Simulation summary

| crystal | symmetry | case | functional | remark | result |
|---|---|---|---|---|---|
| SrYCoO4 | I4mm, #107 | - | PW91 | - | density of states within about 0.4 eV of the Fermi energy 0.273 states/eV per atom |
| HfZr3Ti2N6 | Amm2, #38 | under biaxial strain of +3% in the (001) plane | TPSS | - | density of states within about 0.4 eV of the Fermi energy 0.396 states/eV per atom |
| CrNbN2 | P-6m2, #187 | spin-paired calculation | DFT-PBEsol | - | density of states within about 0.4 eV of the Fermi energy 0.630 states/eV per atom; energy referenced to the state obtained from a ferromagnetic (FM) initial guess 1.05 meV per Cr atom |
| TaTi2SnSe8 | P2/m | at 4 GPa | PBE+D3(BJ) | doubtful | density of states within about 0.4 eV of the Fermi energy 0.360 states/eV per atom |
| Sn3Ge2C9 | R3m, #160 | at 0.5 GPa | vdW-DF2 | - | density of states within about 0.4 eV of the Fermi energy 0.122 states/eV per atom |
| GeSi6C7 | R3m, #160 | at 6 GPa | DFT (LDA) | - | density of states within about 0.4 eV of the Fermi energy 0.210 states/eV per atom |
| Ag2Co7Sn2Bi | P3m1 | - | DFT-PBE | - | density of states within about 0.4 eV of the Fermi energy 1.153 states/eV per atom; spin polarisation near the Fermi level -52.89 %; highest spin magnetic moment among all atomic sites 1.742 μ_B |
| RePtS2Te2 | Imm2, #44 | under biaxial strain of -2% in the (100) plane | DFT-PBEsol | - | density of states within about 0.4 eV of the Fermi energy 0.478 states/eV per atom; energy difference ΔE with respect to the unstrained lattice 4.664 meV atom⁻¹; ⟨σ_∥⟩ (tension positive) -1.638 GPa |
| HfZr2NbO8 | P-4m2, #115 | under biaxial strain of -0.75% in the (001) plane | DFT-r2SCAN | doubtful: the average over energy may be far from the value at the Fermi level itself, and can even change the other way | density of states within about 0.4 eV of the Fermi energy 0.254 states/eV per atom |
| ZrTiN2 | Cmmm, #65 | - | DFT-r2SCAN | - | density of states within about 0.4 eV of the Fermi energy 0.383 states/eV per atom |
| TiNb3O8 | Immm | - | revPBE | - | density of states within about 0.4 eV of the Fermi energy 0.560 states/eV per atom |
| Nb3WNi4Si4 | Pm, #6 | - | vdW-DF | - | density of states within about 0.4 eV of the Fermi energy 0.568 states/eV per atom |
| CrTiNbN3 | P-3m1 | P-3m1 order with 0% unlike pairs | MS2 | - | density of states within about 0.4 eV of the Fermi energy 0.388 states/eV per atom; spin polarisation near the Fermi level -8.49 %; highest spin magnetic moment among all atomic sites 2.392 μ_B |
| Nb3ZrO8 | Cmmm, #65 | +3.6% biaxial strain in (010), no Poisson relaxation | DFT-PBEsol | doubtful: the average over energy may be far from the value at the Fermi level itself, and can even change the other way | density of states within about 0.4 eV of the Fermi energy 0.850 states/eV per atom |
| Ga4Al2N3Sb3 | Cm, #8 | - | DFT-PBEsol | doubtful | density of states within about 0.4 eV of the Fermi energy 0.236 states/eV per atom |
| CdGe2ZnSe4 | P4mm | at 3 GPa | DFT (LDA) | - | density of states within about 0.4 eV of the Fermi energy 0.321 states/eV per atom |